Computed values

mBEEF predicts that a neutral P-on-N antisite defect in Ga₂AlN₂P (Imm2) (30-atom cell, from the pure elements) (remark: doubtful: it includes the strain energy of another functional's geometry) has a formation energy of 1.2 eV.
r²SCAN gives NbMo₂C₃ (P-62c) a volume of 11 Å³/atom.
HSEsol gives a neutral Sr-on-La antisite (site 2 of 3) in SrLa5In6 (Immm) (24-atom cell) a density of states within about 0.4 eV of the Fermi level of 0.529 states/eV per atom.
r²SCAN gives Pt replacing Rh in RhPd₂Cu₅ (Fmmm) (1 in 4) a density of states within about 0.4 eV of the Fermi level of 0.809 states/eV per atom.
PBEsol+D3(BJ) predicts that Cu3AsS4 (P-43m) (remark: doubtful: the average over energy may be far from the value at the Fermi level itself, and can even change the other way) has a density of states within about 0.4 eV of the Fermi level of 0.384 states/eV per atom.
optB88-vdW predicts that Ba₂Zn₃In₄Sn (P-4m2) (remark: doubtful: it includes the strain energy of another functional's geometry) has a formation energy of -0.4 eV/atom.
AM05 predicts that AuCu4In (F-43m) has a density of states within about 0.4 eV of the Fermi level of 0.341 states/eV per atom.
HSE06 gives Bi replacing W in WP₂ (C2/m) (1 in 12) a density of states within about 0.4 eV of the Fermi level of 0.256 states/eV per atom.